Simulation summary

1. HfZrO₄ (HZO) [No. 7], hydrogen–yttrium defect pair (Hᵢ–Y_Zr), polar orthorhombic phase, Hf and Zr in alternate (001) planes, charge -2, C1 symmetry, local vibrational mode: the 2nd highest of 3: r2SCAN change in harmonic wavenumber upon deuteration at the defect's H site -338.1 1/cm, harmonic frequency ratio r = ω(H)/ω(D) for deuterium substitution of the defect's hydrogen 1.376
2. α-gallium nitride, nitrogen self-interstitial, charge -1, Cs symmetry, local vibrational mode: the 2nd highest of 5, mostly of atoms other than the defect's N: r2SCAN change in harmonic vibrational wavenumber when one ¹⁴N lying 1.45 Å from the defect's nitrogen is replaced by ¹⁵N -27.4 1/cm
3. diamond cubic Si [Fd-3m], B on Si's site next to interstitial F, charge 0, C1 but nearly Cs symmetry, local vibrational mode: the 2nd highest of 4, shared by the defect's B and F: r2SCAN harmonic vibrational frequency shift on substituting ¹⁰B for the defect's ¹¹B 21.0 1/cm, change in harmonic wavenumber when one silicon-28 atom 2.08 Å from the defect's boron is replaced by silicon-30 -2.1 1/cm
4. α-quartz SiO2 [P3221], interstitial O next to interstitial O, charge 0, C1 symmetry, local vibrational mode: the only one, mainly a stretch of O-O: r2SCAN (remark: its lab check passed, but had no case like this) change in harmonic vibrational wavenumber when oxygen-18 replaces both oxygen-16 atoms of the defect -92.4 1/cm
5. zinc-blende AlAs [F-43m], O on As's site next to interstitial H, charge 0, Cs symmetry, local vibrational mode: the 3rd highest of 10 found about its light atoms, a bend or wag of H across its bonds to Al and Al: r2SCAN (remark: further local modes may be missing) Δω_harm (¹⁶O → ¹⁸O at the defect O) -2.5 1/cm
6. 4H-SiC [P63mc], interstitial N, 4H polytype, charge +1, C1 but nearly Cs symmetry, local vibrational mode: the highest of 3, mainly a stretch of C-N: r2SCAN Δω_harm (¹⁴N → ¹⁵N at the defect N) -22.9 1/cm, ¹²C→¹³C isotope shift of the harmonic frequency for one C atom 1.32 Å from the defect's N -27.6 1/cm
7. zinc-blende SiGe [No. 216], oxygen–hydrogen defect pair (Oᵢ–Hᵢ), an ordered alloy, charge +1, C1 symmetry, local vibrational mode: the 4th highest of 5 found about its light atoms: r2SCAN (remark: further local modes may be missing) change in harmonic wavenumber upon deuteration at the defect's H site -8.9 1/cm, harmonic frequency ratio r = ω(H)/ω(D) for deuterium substitution of the defect's hydrogen 1.019, Δω_harm (¹⁶O → ¹⁸O at the defect O) -9.2 1/cm, change in harmonic wavenumber when one silicon-28 atom 1.72 Å from the defect's oxygen is replaced by silicon-30 -5.7 1/cm
8. corundum (alumina), hydrogen–carbon defect pair (Hᵢ–C_Al), charge 0, C3 symmetry, local vibrational mode: the highest of 4, mainly a stretch of C-H: r2SCAN change in harmonic wavenumber upon deuteration at the defect's H site -978.4 1/cm, harmonic frequency ratio r = ω(H)/ω(D) for deuterium substitution of the defect's hydrogen 1.364, Δω_harm (¹²C→¹³C at defect C) -10.0 1/cm
9. HfO₂ (hafnium oxide) [No. 29], oxygen–hydrogen defect pair (Oᵢ–Hᵢ), charge +1, at a 3-fold site of O, C1 symmetry, local vibrational mode: the 2nd highest of 4, mainly a stretch of O-O: r2SCAN (remark: its lab check passed, but had no case like this; the structure may be metastable in r2SCAN) Δω_harm (¹⁶O → ¹⁸O at the defect O) -25.4 1/cm, harmonic ¹⁶O → ¹⁸O isotope shift for an O atom 1.45 Å from the defect O atom -28.9 1/cm
10. beta-silicon nitride, titanium–carbon defect pair (Ti_Si–C_Si), charge 0, Cs symmetry, local vibrational mode: the highest of 2, in a phonon gap: r2SCAN (remark: its lab check passed, but had no case like this; may lie within the host's longitudinal optical band) Δω_harm (¹²C→¹³C at defect C) -7.5 1/cm, Δω_harm (¹⁴N → ¹⁵N at an N site 1.47 Å from the defect C) -5.2 1/cm
11. monoclinic zirconia [No. 14], carbon–carbon defect pair (C_O–C_O), charge -2, at a 4-fold site of O and a 3-fold site of O, C1 symmetry, local vibrational mode: the only one, mainly a stretch of C-C: r2SCAN (remark: its lab check passed, but had no case like this) Δω_harm (¹²C→¹³C at both defect C atoms) -38.3 1/cm
12. bixbyite indium oxide [No. 206], silicon–nitrogen defect pair (Si_In–N_O), charge +3, C1 symmetry, local vibrational mode: the 4th highest of 6, mostly of atoms other than the defect's N and Si: r2SCAN (remark: its lab check passed, but had no case like this) Δω_harm (¹⁴N → ¹⁵N at the defect N) -1.2 1/cm
13. zinc-blende ZnSe [No. 216], hydrogen–nitrogen defect pair (Hᵢ–N_Se), charge 0, C3v symmetry, local vibrational mode: the highest of 4, mainly a stretch of N-H: r2SCAN change in harmonic wavenumber upon deuteration at the defect's H site -905.5 1/cm, harmonic frequency ratio r = ω(H)/ω(D) for deuterium substitution of the defect's hydrogen 1.370, Δω_harm (¹⁴N → ¹⁵N at the defect N) -7.1 1/cm
14. h-boron nitride [No. 194], hydrogen–vacancy defect pair (Hᵢ–v_N), at the measured lattice, charge 0, Cs symmetry, local vibrational mode: the only one, mainly a stretch of B-H: r2SCAN change in harmonic wavenumber upon deuteration at the defect's H site -700.6 1/cm, harmonic frequency ratio r = ω(H)/ω(D) for deuterium substitution of the defect's hydrogen 1.354, isotopic shift of the harmonic frequency on replacing ¹¹B with ¹⁰B at one site 1.18 Å from the H atom of the defect 10.8 1/cm